Calculated properties

1. splitting of chemisorbed Al(CH<sub>3</sub>)<sub>2</sub>ClI into adsorbed Al(CH<sub>3</sub>)<sub>2</sub>I and a chlorine adatom on Al-terminated Al<sub>3</sub>Ta(110): rev-vdW-DF2 (remark: an earlier saddle may be higher) Al-Cl distance in the transition state (breaking bond) 3.89 Å, magnitude of the transition state's imaginary frequency (rigid slab) 23 cm-1, net Bader charge on the adsorbate in the transition state -1.06 e, zero-point correction to the forward barrier -0.02 eV
2. TiSi2 (Cmcm), Ti vacancy: RPBE (remark: the same calculation in r2SCAN missed its lab check on diffusion in compounds; a lower path may exist) migration barrier (along a) 3.75 eV, activation energy of diffusion, formation plus migration (along a, stoichiometric crystal at 300 °C) 4.56 eV, migration barrier (along b) 6.13 eV, activation energy of diffusion, formation plus migration (along b, stoichiometric crystal at 300 °C) 6.94 eV, migration barrier (along c) 3.81 eV, activation energy of diffusion, formation plus migration (along c, stoichiometric crystal at 300 °C) 4.62 eV
3. bare monoclinic ZrO2(-111), ordered monolayer of the sulfonic acid C12H26O3S (R-SO3H → RSO3* + H*, R = dodecyl, H* on a surface anion), 2.25 molecules per nm², 1 per cell: rev-vdW-DF2 number of gauche bonds in the tails 0 per cell, mean number of bonds to the surface 2 per molecule, mean bond length from the molecule's O to the surface's Zr 2.25 Å
4. Lu<sub>3</sub>Ni<sub>7</sub>B<sub>2</sub> (P6<sub>3</sub>/mmc, hexagonal), r2SCAN-relaxed structure: LAK + Boltzmann transport with a constant mean free path (remark: the same calculation in r2SCAN missed its lab check) apparent carrier density from the size of the mean Hall coefficient at 295 K 2.94 ×10²² cm⁻³, Hall mobility at 295 K per nm of mean free path 1.18 cm²/(V s)
5. C (Fd-3m), Si on C's site next to interstitial H, charge -1, C3v symmetry, local vibrational mode: the highest of 2, mainly a stretch of Si-H: r²SCAN harmonic wavenumber 2756 cm-1, harmonic wavenumber (D in place of the defect's H) 1976 cm-1
6. the gas-phase ligand exchange IrCl(CO)3 + AlH(CH3)2 → IrH(CO)3 + Al(CH3)2Cl: ωB97M-V//ωB97X-D3(BJ) (remark: not checked against measurements) reaction enthalpy at 298 K -103.9 kJ/mol, Gibbs energy of reaction at 100 °C and 1 bar -106.7 kJ/mol, Gibbs energy of reaction at 200 °C and 1 bar -107.6 kJ/mol, Gibbs energy of reaction at 300 °C and 1 bar -108.6 kJ/mol, Gibbs energy of reaction at 400 °C and 1 bar -109.6 kJ/mol
7. t-phase HfO<sub>2</sub> (space group P42/nmc) with 18.8 cation% Sn, cell and ions relaxed to zero stress, single Hf<sub>26</sub>Sn<sub>6</sub>O<sub>64</sub> SQS cell: PBEsol (remark: the same calculation in r2SCAN+rVV10 missed its lab check; the tetragonal cell is distorted, and is tetragonal only on average) mean static permittivity (at fixed strain) 47.3, lowest principal static permittivity (at fixed strain) 17.4, middle principal static permittivity (at fixed strain) 52.0, highest principal static permittivity (at fixed strain) 72.6
8. reaction NH<sub>2</sub>* → NH* + H* on Rh(111) precovered with 6.0 NH per nm², slab cell with a surface area of 1.01 nm²: harmonic transition-state theory on rev-vdW-DF2 (remark: this method missed its lab check on clean surfaces' barriers) log10 of the forward rate constant in s⁻¹ (200 °C) 1.5, log10 of the forward rate constant in s⁻¹ (300 °C) 3.6, log10 of the forward rate constant in s⁻¹ (400 °C) 5.1, log10 of the backward rate constant in s⁻¹ (300 °C, per site at unit coverages) 2.9
9. wz-AlN:Mg,Si with 12.5% Mg and 12.5% Si as percentages of all cation sites, no applied stress, one quasirandom Al<sub>36</sub>Mg<sub>6</sub>Si<sub>6</sub>N<sub>48</sub> supercell, lowest-energy route found for polarity inversion of 48 f.u., path unconstrained: HSE06 on r²SCAN+rVV10 geometries (remark: not checked against measurements) switching barrier 75.3 meV per formula unit
10. OH-terminated amorphous SiO<sub>2</sub> (4.1 OH nm⁻²), MoO2Cl2 adsorbed on a full inhibitor layer of dichlorodimethylsilane (bound by SiMe2Cl2 + H* → SiC2H6Cl* + HCl; 2.8 per nm²), less one molecule per cell,, A = 1.45 nm², P = 10 Pa: transition-state theory on rev-vdW-DF2//r²SCAN+rVV10 (remark: not checked against measurements; one patch of a glass that a learned potential made; the slab has a lower form; with estimated vibrations) log10 of the equilibrium fractional coverage by the intact molecule, ignoring reactions (400 °C) -9.7
11. V_O + N near the interface of a-Al<sub>2</sub>O<sub>3</sub> on a-InGaZnO<sub>4</sub>, 5.1 Å into the a-Al<sub>2</sub>O<sub>3</sub> from interface 2: HISS (remark: one site in one model; a metastable level in HSE06; includes a wider rearrangement of the stack; an unsure charge correction; the same calculation in HSE06 missed its lab check) transition level above valence band of amorphous InGaZnO4 (+4/+3) 2.34 eV
12. the gas-phase reaction SiH3(NHiPr) → SiH3 + NHiPr: a collision-limit estimate on ωB97M-V//PBE0-D3(BJ) (remark: not checked against measurements) log10 of an upper bound on the high-pressure rate constant in s⁻¹ (200 °C) -26.1, log10 of an upper bound on the high-pressure rate constant in s⁻¹ (300 °C) -18.2, log10 of an upper bound on the high-pressure rate constant in s⁻¹ (400 °C) -12.7
13. one germanium atom incorporated in gamma-phase TiAl at the aluminum lattice site 5.5 Å below the (110) surface terminated by aluminum, 4-atom cell indexing: r²SCAN+rVV10 on rescaled rev-vdW-DF2 geometries (remark: the same calculation in rev-vdW-DF2 missed its lab check on pure metals; the slab may have a lower magnetic state) substitution energy (Ge taken from solid Ge, Al returned to solid Al) -0.30 eV
14. gaseous Sc(NH2), name: amidoscandium: ωB97M-V//ωB97X-D3(BJ) (remark: not checked against measurements) vertical electron affinity 0.28 eV, adiabatic electron affinity 0.43 eV
15. Pd<sub>2</sub>As (Cmc2<sub>1</sub>, orthorhombic), geometry optimized at the r²SCAN level, axis convention a < c < b: HSE06 ballistic conductance per area (across the (111) plane) 0.271 ×10¹⁵ S/m²
16. amorphous In-Ga-Zn oxide (In:Ga:Zn = 2:3:1), O vacancy holding one H (charge 0; as H on metal; the missing O was bonded to 1 In and 2 Ga; nearest metals In at 2.0 Å, Zn at 2.2 Å, In at 3.1 Å, Ga at 3.2 Å and Ga at 3.2 Å): LAK on r²SCAN geometries (remark: not checked against measurements; a learned potential made the glass; this form is never the stable one in HSE06) standard deviation of the whole ESR pattern from In, Ga and H hyperfine splittings 453.6 mT, standard deviation of the whole ESR pattern from In, Ga and H hyperfine splittings (without the nucleus that adds most) 21.8 mT, participation ratio of the spin (as a share of a cell of about 170 atoms) 0.038
17. silicon (100) surface, 2×1 dimer reconstruction, with one hydrogen atom on each dimer atom, MoO2Cl2 adsorbed on a full inhibitor layer of butylphosphonic acid (bound by BuPO3H2 + H* → PC4H10O3* + H2; 5.1 per nm²), A = 1.18 nm², P = 10 Pa: transition-state theory on HSE06-D3(BJ)//r²SCAN+rVV10 (remark: not checked against measurements; with estimated vibrations) log10 of the equilibrium fractional coverage by the intact molecule, ignoring reactions (400 °C) -9.6
18. gaseous AgCl(NH3), name: amminechlorosilver: ωB97M-V//ωB97X-D3(BJ) Cl 3p share of the orbital emptied by vertical ionization 89 %, Ag 4d share of the orbital emptied by vertical ionization 10 %, root-mean-square radius of the orbital emptied by vertical ionization 1.4 Å
19. La,Gd-codoped polar orthorhombic (Pca2_1) HfO<sub>2</sub> with La on 3.12% and Gd on 3.12% of the cation sites and compensating vacancies on 1.56% of the O sites, cell and ions relaxed to zero stress, single Hf<sub>30</sub>LaGdO<sub>63</sub> SQS cell: PBEsol (remark: not checked against measurements) mean optical permittivity 5.11
20. low-density a-InGaZnO<sub>4</sub> (ρ = 5.53 g/cm³), Ga atom (bonded to 4 O; 2.79 Å from the defect) at an O vacancy holding one H (charge -1; as H on metal; the missing O was bonded to 1 In, 1 Ga and 1 Zn; nearest metals Ga at 1.8 Å, Zn at 1.9 Å, In at 2.6 Å, Ga at 2.8 Å and Ga at 3.4 Å): r²SCAN (remark: such values missed their lab check; a learned potential made the glass; metals trap two of the electrons, and in HSE06 such forms are almost never as stable as charge +1) quadrupole coupling C_Q of ⁷¹Ga -16.1 MHz, field-gradient asymmetry η 0.51
21. 4-formula-unit SrTiO<sub>3</sub> perovskite supercell with 1 Ba substituted for Sr, coherent (001) film in the Pm phase at 0% in-plane strain: LDA (remark: not checked against measurements; for one orientation of the dopants; its symmetry isn't settled) calculated band gap 1.90 eV
22. monoclinic HfO<sub>2</sub> (P2<sub>1</sub>/c, monoclinic), Au<sub>i</sub> defect, charge state +3: r²SCAN (remark: such values missed their lab check, which had only other elements; the frozen core may make Hf's shifts 10 to 20% too large) initial-state Hf 4f binding-energy shift from the perfect crystal (mean over 2 atoms 2.6 Å from the defect's centre) 0.82 eV, initial-state Hf 4f binding-energy shift from the perfect crystal (mean over 2 atoms 3.0 Å from the defect's centre) 0.91 eV, initial-state Hf 4f binding-energy shift from the perfect crystal (mean over 2 atoms 3.3 Å from the defect's centre) 0.65 eV
23. the gas-phase reaction Sb(OMe)3 → SbH(OMe)2 + HCHO: ωB97M(2)//PBE0-D3(BJ) (remark: not checked against measurements) reaction enthalpy at 298 K 142.0 kJ/mol
24. amorphous Ta2O5 with 4.7 OH per nm², MoCl5 adsorbed, 1.27 nm² cell: HSE06-D3(BJ)//r²SCAN+rVV10 (remark: not checked against measurements; includes a surface proton's move; one patch of a glass that a learned potential made; the slab has a lower form) molecular adsorption energy (negative if bound) -2.78 eV